Calculated properties

r2SCAN on r2SCAN+rVV10 geometries run on a free-standing (-111) film of 6 cation layers cut from monoclinic (P21/c) ZrO2, bare, doped with 1 Mg for Zr and 1 O vacancy per 44 Å² cell, dopants in the second cation layer (remark: not checked against measurements; includes a move of the O vacancy to the surface) finished: Mg dopant solution energy vs. rock-salt MgO taken in and monoclinic ZrO₂ expelled = 1.317 eV per Mg, change in vacuum-level discontinuity on dopant incorporation (surface near the dopants minus remote surface) = -0.66 eV
r2SCAN+rVV10 run on GaN(10-10) with one F atop each top-layer Ga and one H atop each top-layer N, after 6.1 HF/nm² uptake, 0.99 nm² cell (remark: a rebuilt layer, which a real surface needn't reach; from a provisional projection) finished: initial mean ICOHP of intact Ga–N backbonds, surface Ga later bonded to 1 added F = -5.58 eV, back-bond strength as mean ICOHP after modification, intact Ga–N bonds of surface Ga bonded to 1 added F = -4.85 eV
rev-vdW-DF2 run on reaction Hf(cyclo[CCHCHCHCH])Cp(NH)* → Hf(cyclo[CCHCHCHCH])(Cp)* + NH* on Hf/N-terminated HfN(100) (remark: this method puts whole depositions too far uphill) finished: reaction energy for separately adsorbed reactants and products = 1.93 eV
RPBE//r2SCAN+rVV10 run on otherwise clean Ge(001)-2×1 with its in-plane lattice constant strained by −3.0%, reaction SiH2* → SiH* + H* (decomposition of an adsorbed fragment; the group's H moves to a surface Ge atom that is bonded to its site) bridging neighbouring atoms of two dimers in one row (Ge and Ge), 2.41 nm² cell (remark: not checked against measurements) finished: reaction energy to the product at the most stable site found = 0.01 eV
DFT (r2SCAN) run on HfSiO₄ [I4₁/amd], pair made of Si on the Hf site and Si on the Hf site (Si_Hf–Si_Hf), charge -2, atom: O with 2 Si at 1.59 to 1.62 Å, 1.6 Å from the defect finished: net Bader charge on O in the ground state = -1.62 e, Δq_Bader(O) relative to the pristine bulk = -0.14 e
DFT (r2SCAN) run on zinc-blende GaAs [F-43m], Mg on Ga's site next to S on As's site, in its lowest form at each charge finished: relaxation volume ΔV_rel of the 0 charge state = 2.6 Å³, slope of the defect formation energy versus biaxial strain in the (001) plane (tensile positive) for charge state 0 = -13 meV/%, minimum ∂E_form/∂ε over orientations, uniaxial tension along [110] with lateral relaxation, charge state 0 = -8 meV/%, strain derivative of the defect formation energy for uniaxial stress along [110] (tensile strain positive), charge state 0, maximum over defect orientations = -5 meV/%
DFT (r2SCAN) run on amorphous InGaZnO₄, O atom (bonded to 1 In, 2 Ga and 1 Zn; 3.11 Å from the defect) at an O vacancy holding one H (charge -1; as H on metal; the missing O was bonded to 1 In and 2 Ga; nearest metals Ga at 1.7 Å, Ga at 1.8 Å, In at 2.4 Å, Zn at 2.8 Å and Zn at 3.2 Å) (remark: not checked against measurements; a learned potential made the glass; metals trap two of the electrons, and in HSE06 such forms are almost never as stable as charge +1; without the cell's charged background, about 0.2 eV higher per unit of positive charge; with the core hole its sign may differ) finished: O 1s binding energy shift without final-state effects, relative to the O average in the defect-free film = 0.26 eV, initial-state O 1s core-level binding energy shift relative to the same atom in the defect-free structure = 0.12 eV
r2SCAN on HSE06 geometries run on cubic Y₂O₃ [Ia-3], Fe substituting for Y (Fe_Y), charge +2, spin 3/2, on the Y site with 6 O at a mean 2.28 Å, about S6 symmetry, nucleus: Fe with 6 O at 1.94 Å, part of the defect and with the most spin finished: atomic spin population (Voronoi partitioning) = 2.863 electrons
LAK on r2SCAN geometries run on In-Ga-O in the amorphous phase (In:Ga at. ratio 2:1), O atom (bonded to 3 In and 1 Ga; 2.91 Å from the defect) at an O vacancy holding one H (charge -1; as H on metal; the missing O was bonded to 2 In and 1 Ga; nearest metals Ga at 1.5 Å, In at 2.0 Å, In at 2.6 Å, In at 3.2 Å and Ga at 3.2 Å) (remark: such values missed their lab check; a learned potential made the glass; it may ionize in a larger cell; metals trap two of the electrons, and in HSE06 such forms are almost never as stable as charge +1) finished: ¹⁷O quadrupolar coupling constant C_Q = 2.22 MHz
PBEsol on HSE06 geometries run on baddeleyite (ZrO₂), pair made of Nb substituting for Zr and F substituting for O (Nb_Zr–F_O), charge 0, spin 1, on the O site with 3 Zr at a mean 2.09 Å, about C1 symmetry, nucleus: Nb with 6 O at 2.09 to 2.28 Å and 1 F at 2.22 Å, part of the defect and with the most spin (remark: transition-metal guests' couplings missed their lab check; much of the isotropic part may be the PAW potential's error; the PAW potential put a test molecule's isotropic part far off; the orbital term is left out, and may be large) finished: isotropic hyperfine parameter a(⁹³Nb) = -147 MHz
ωB97M-V/SMD//B3LYP-D4 with no outer waters run on [Pb(HSO₄)(H₂O)₅]⁺(aq), roughly octahedral, singlet, ligand bound by 1 sulfuryl O, protonated at sulfuryl O; ligand, in any protonation state: sulfate finished: highest occupied molecular orbital (HOMO) energy = -10.481 eV, LUMO eigenvalue (state may have diffuse character) = 0.502 eV, continuum solvation energy = -507.9 kJ mol⁻¹, μ (center-of-mass origin) = 22.88 D
rev-vdW-DF2 run on CH2OH adsorbed on Ir(211) precovered with 1.6 (EtCp) per nm², 1.82 nm² cell finished: Bader net charge Q_ads = -0.16 e, adsorption-induced work function change = -0.15 eV, highest harmonic wavenumber of the adsorbate = 3552 cm-1
hybrid DFT (HSE06) run on hexagonal La₂O₃ [P-3m1], pair made of interstitial H and Ge substituting for La (Hᵢ–Ge_La), charge +1, spin 1/2, about Cs symmetry, nucleus: O with 1 Ge at 1.88 Å and 3 La at 2.52 to 2.60 Å, 1.88 Å from the atom with the most spin (remark: this charge is never the stable one) finished: p-orbital spin population in the atom's PAW sphere = 0.090 electrons
ωB97X-D3(BJ) run on gas-phase ligand exchange Ru(Me-amd)2(CO)2 + BCl3 → Ru(Me-amd)Cl(CO)2 + BCl2N(C(CH3)(NCH3))(CH3), Me-amd: N,N'-dimethylacetamidinate finished: R_Ru–N (reacting bond in reactant 1) = 2.09 angstrom, Mayer bond order (MBO) of the reactive Ru–N bond in the first reactant = 1.02, q(Ru) (Hirshfeld, reactant 1) = 0.42 e, d(B–Cl) of the reacting bond in the second reactant = 1.74 angstrom, Mayer bond order (MBO) of the reactive B–Cl bond in the second reactant = 1.33, Hirshfeld charge of the boron atom in the second reactant = 0.16 e
DFT (r2SCAN) run on O vacancy close to the GaN(0001)/HfO₂ interface, 0.8 Å into the amorphous HfO2 from interface 1, the Ga face, (0001), of GaN against HfO2, at a site bonded to 1 Ga + 2 Hf (remark: one site in one model; shallow levels aren't counted; includes a wider rearrangement of the stack; a lower structure may be missing) finished: most stable defect charge state with the Fermi energy at the valence-band maximum of GaN = 2 e, q (EF at GaN CBM) = 0.00 e
LAK on r2SCAN geometries run on amorphous indium gallium zinc oxide with an atomic ratio of In:Ga:Zn = 1:2:1, Ga atom (bonded to 4 O at 1.81 to 1.87 Å), defect-free, quenched sample 5 (remark: such values missed their lab check; a learned potential made the glass) finished: ⁷¹Ga NMR quadrupolar coupling parameter C_Q = 17.3 MHz
DFT (r2SCAN) run on hcp Hf bicrystal boundary of symmetric tilt type, GB plane (30-34), tilt axis [1-210] finished: shortest Hf–Hf interatomic distance = 2.84 angstrom
DFT (r2SCAN) run on Ni atom dissolved interstitially in amorphous ZrO₂, charge +2, mean over cells' lowest sites (remark: a learned potential made the glass) finished: QTAIM charge of Ni = 1.26 e, spin moment of the whole cell (N↑ − N↓) = 2 Bohr magnetons
RPBE on r2SCAN+rVV10 geometries run on polar tetragonal (P4mm) BaTiO₃(001) slab between the (001) faces of two short-circuited platinum electrodes, 17 cation planes thick, ending in BaO, fcc Pt strained to fit the film, abrupt single-domain model, with Pb in place of all the outermost cations at its top interface, at the bottom electrode (remark: the same calculation in r2SCAN+rVV10 missed its lab check; includes any change in the interface's bonding) finished: Φn(P away from electrode) − Φn(P toward electrode) = -0.43 eV
r2SCAN+rVV10 run on a shorted capacitor of wurtzite AlN (0001) between Ru(0001) electrodes, 8 cation planes thick, hcp Ru strained to fit the film, abrupt single-domain model, with 1/3 N added for each outermost cation at its top interface (remark: not checked against measurements) finished: difference in average electron barrier height of the two interfaces (polarization up minus down) = 0.19 eV, energy per unit area for upward polarization relative to downward = -1.17 J/m², top electrode (TE) bias at which neither polarisation direction is energetically favoured (first-order approximation) = 0.43 V
r2SCAN on r2SCAN+rVV10 geometries run on bare Pt(111), C atom (in C11H10Co2O5; bonded to 2 C and 2 Co) of the adsorbed product of the step CCTBA → CO* + C11H10Co2O5* (CCTBA dissociates at its Co-C bond), coverage 0.94 per nm² (remark: the program warned about the relaxation's electronic state; the product may have lower forms) finished: net Bader charge of the carbon atom in the ground state = -0.23 e, Bader charge on C in the core-hole state, including the charge of the hole = -1.14 e, ΔN_Bader of the adsorbate (core-hole state minus ground state, overestimates charge transfer) = 0.96
DD-PBE0 on HSE06 geometries run on HfZrO₄ [Pc], pair made of Sr substituting for Hf and Mg substituting for Hf (Sr_Hf–Mg_Hf), polar orthorhombic phase, Hf and Zr in alternate (001) planes, charge -1, spin 1/2, about C1 symmetry, nucleus: Zr with 7 O at 2.04 to 2.50 Å, 3.46 Å from the atom with the most spin (remark: this charge is never the stable one; the isotropic part lacks core polarization) finished: b(⁹¹Zr) (axial hf coupling, A∥ = a + 2b) = -0.55 MHz
HSE06 on r2SCAN geometries run on amorphous indium gallium zinc oxide with an atomic ratio of In:Ga:Zn = 1:3:2, Ga atom (bonded to 4 O; 3.27 Å from the defect) at an O vacancy with one H 2.2 Å away (charge -1; as H on metal; the missing O was bonded to 3 Ga; the metals nearest to the vacant site are Ga at 1.6 Å, Ga at 1.6 Å, Ga at 2.5 Å, Ga at 3.2 Å and Ga at 3.3 Å) (remark: such values missed their lab check; a learned potential made the glass; metals trap two of the electrons, and in HSE06 such forms are almost never as stable as charge +1) finished: ⁷¹Ga NMR quadrupolar coupling parameter C_Q = 23.1 MHz
RPBE//r2SCAN+rVV10 run on monoclinic-phase HfO₂(-111) with no adsorbates, reaction Sn(NMe2)4 → Sn(NMe2)3* + NMe2* (dissociative adsorption), 1.31 nm² cell (remark: not checked against measurements) finished: adsorption energy before reaction (negative if bound) = 0.24 eV, reaction energy from separated reactants to product = 0.83 eV, reaction energy at the most stable site found, from separated reactants to product = -0.28 eV